First-principles data

* hexagonal BN, +1.5% uniaxial strain along [1-100]: rev-vdW-DF2 total energy per atom referenced to zero strain 5.098 meV atom⁻¹, uniaxial tensile stress (negative in compression) 12.16 GPa